{"formula": "K2TaNbO6", "sg": "I4mm, tetragonal", "case": "Nb-site Hf (Hf_Nb), substituted fraction x = 1/4", "observed": "undoped KTa0.5Nb0.5O3 (alloy): band gap = 3.6 eV", "xc": "HSE06", "computed largest eigenvalue gap in the neighborhood of the Fermi level [eV]": 2.787, "computed energy gap between occupied and unoccupied states [eV]": 0.000}
{"formula": "oxide argyrodite Li6PO5Br", "case": "neutral native O interstitial (O_i), periodic cell with 52 atoms", "xc": "r2SCAN", "largest host-atom relaxation distance [Å]": 0.152}
{"formula": "Ba3IrO6", "case": "(010)-oriented film, ≈12-Å-thick layer, indices in the ordered crystal's lattice basis", "xc": "HSE06", "remark": "not the ground state", "maximum spin magnetic moment on a single atom [μB]": 1.447}
{"formula": "CuCdAlTe3", "sg": "Cm, monoclinic", "case": "(010) facet, t_film = 4.3 Å", "xc": "WC", "computed direct gap E_g,dir [eV]": 1.749}
{"formula": "NbSn2PtTe4Se4", "sg": "P2/m, monoclinic", "xc": "rev-vdW-DF2", "remark": "doubtful: the cell and its end members may not have kept one structure", "NbSn2PtTe8–NbSn2PtSe8 mixing energy (P2/m endmembers as reference) [meV per atom]": 2.462}
{"formula": "CsHgBrICl", "sg": "P21/m, monoclinic", "xc": "PBEsol", "compression modulus [GPa]": 6}
{"formula": "AuTlS2", "sg": "P4/mbm", "case": "(100) surface, 3.7 Å film", "xc": "vdW-DF3-opt2", "valence band maximum below the vacuum level [eV]": 5.25}
{"formula": "TiIrPt", "sg": "P63/mmc", "case": "(11-20) surface, 8.7 Å film", "xc": "r²SCAN+D3(BJ)-ATM+SOC", "remark": "doubtful: it includes the strain energy of another functional's geometry", "surface energy σ [J/m²]": 2.32}
{"formula": "LaLuCu2O2Se2", "sg": "P4mm", "case": "P substituting for O, 1 in 8", "xc": "r²SCAN+D3(BJ)-ATM", "energy of substitution [eV]": 8.03}
{"formula": "YCu4Ga", "sg": "Cmmm", "case": "neutral Cu vacancy (6-fold site), 36-atom cell", "xc": "PBEsol", "near-Fermi-level density of states (DOS, window half-width ≈ 0.4 eV) [states/eV per atom]": 0.507}
{"formula": "Ag3PSe4", "sg": "P-43n, cubic", "case": "P-site Sn (Sn_P), substituted fraction x = 1/4", "xc": "optB88-vdW", "remark": "doubtful: it includes the strain energy of another functional's geometry", "energy of substitution [eV]": -0.53}
{"formula": "Y2CuO4", "sg": "I4/mmm", "xc": "MACE-MPA-0 (machine-learned potential)", "volume [A^3/atom]": 12.7}
{"formula": "InRuGa", "sg": "Cmcm", "xc": "PBEsol", "length of lattice vector a [Å]": 4.569, "length of lattice vector b [Å]": 9.054, "cell parameter along the c axis [Å]": 4.689, "density [g/cm³]": 9.781, "average nearest-neighbor distance ⟨d_NN⟩ [Å]": 2.661, "mean interatomic distance between ruthenium and its 14 nearest neighbouring atoms [Å]": 2.930}
{"formula": "Bi3Te2S", "sg": "P-3m1", "case": "V substituting for Bi (next to 3 S), 1 in 18", "xc": "HSE06", "remark": "doubtful: it includes the strain energy of another functional's geometry", "energy of substitution [eV]": -1.24}
{"formula": "Mo4Ni3", "sg": "P6/mmm, hexagonal", "case": "Ni-site Cu (Cu_Ni), x_Cu = 8.33%", "xc": "rev-vdW-DF2", "near-Fermi-level density of states (DOS, window half-width ≈ 0.4 eV) [states/eV per atom]": 1.122}
{"formula": "TlMo2O2Cl7", "sg": "P-1", "case": "neutral Tl-on-Mo antisite (5-fold site), 24-atom cell", "xc": "PBEsol", "remark": "doubtful: the result may have an error that comes from the set-up or the analysis", "maximum spin magnetic moment on a single atom [μB]": 0.313}
{"formula": "Li5CuO4", "sg": "P-1, triclinic", "case": "(100) facet, t_film = 6.6 Å", "xc": "r²SCAN+D3(BJ)", "valence band maximum below the vacuum level [eV]": 4.43}
{"formula": "NbWV2S8", "sg": "P3m1, trigonal", "case": "neutral interstitial O atom (O_i), periodic cell with 36 atoms", "xc": "rVV10", "near-Fermi-level density of states (DOS, window half-width ≈ 0.4 eV) [states/eV per atom]": 0.442, "electron spin polarization in an energy window around E_F [%]": -8.08, "total spin moment per cell [μB]": 4.5, "maximum spin magnetic moment on a single atom [μB]": 0.845}
{"formula": "BaCaCuBiO5", "sg": "P4mm, tetragonal", "xc": "optB88-vdW", "maximum spin magnetic moment on a single atom [μB]": 0.000}
{"formula": "Ag2Cu3", "sg": "P4/nmm, tetragonal", "xc": "r2SCAN", "near-Fermi-level density of states (DOS, window half-width ≈ 0.4 eV) [states/eV per atom]": 0.285}
{"formula": "HfZr3P4", "sg": "P3m1", "xc": "r2SCAN", "length of lattice vector a [Å]": 3.698, "cell parameter along the c axis [Å]": 12.52}
{"formula": "Hf2ZrN", "sg": "Pnna, orthorhombic", "xc": "HSE06", "near-Fermi-level density of states (DOS, window half-width ≈ 0.4 eV) [states/eV per atom]": 0.397}
{"formula": "Heusler NbCo2Ga", "case": "(110) facet, t_film = 4.2 Å", "xc": "BEEF-vdW", "remark": "doubtful: it includes the strain energy of another functional's geometry", "surface energy σ [J/m²]": 2.00}
{"formula": "ReCr2O6", "sg": "P42/mnm, tetragonal", "case": "(100) facet, t_film = 9.0 Å", "xc": "vdW-DF-C09", "computed band gap E_g [eV]": 0.00}
{"formula": "MnFeAl2", "sg": "Cmcm", "case": "neutral Fe vacancy, 32-atom cell", "xc": "PBEsol", "largest host-atom relaxation distance [Å]": 0.203}
{"formula": "ordered Hg0.75Zn0.25Se", "sg": "I-42m, tetragonal", "xc": "HSE06", "computed largest eigenvalue gap in the neighborhood of the Fermi level [eV]": 0.381, "computed energy gap between occupied and unoccupied states [eV]": 0.381}
{"formula": "Ag3Cu", "case": "(0001) film, about 9 Å thick, with Au for the outermost Ag", "xc": "PBEsol", "remark": "doubtful", "electron work function [eV]": 5.00}
{"formula": "ZnCd3Ga2N2O4", "sg": "P1", "xc": "HSE06", "Zn2GaNO2–Cd2GaNO2 mixing energy (Cmc21 endmembers as reference) [meV per atom]": 8.922}
{"formula": "stannite Cu2CdSnSe4", "sg": "I-42m", "case": "As substituting for Cu, 25% As", "xc": "N12", "computed energy gap between occupied and unoccupied states [eV]": 0.102}
{"formula": "TiCo2Al3", "sg": "P4/mmm", "case": "neutral Co vacancy, 24-atom cell", "xc": "PBEsol", "near-Fermi-level density of states (DOS, window half-width ≈ 0.4 eV) [states/eV per atom]": 0.643}
{"formula": "Fe2Ir3RhPt3", "sg": "Cm, monoclinic", "xc": "LDA", "remark": "not the ground state", "near-Fermi-level density of states (DOS, window half-width ≈ 0.4 eV) [states/eV per atom]": 1.209, "electron spin polarization in an energy window around E_F [%]": 2.56, "maximum spin magnetic moment on a single atom [μB]": 2.497}
{"formula": "Ni3C", "sg": "R-3c, rhombohedral", "xc": "PBEsol+DMFT", "max. long-lived d moment (PM state) [μB]": 0.062, "max. d-shell μ_inst [μB]": 1.051}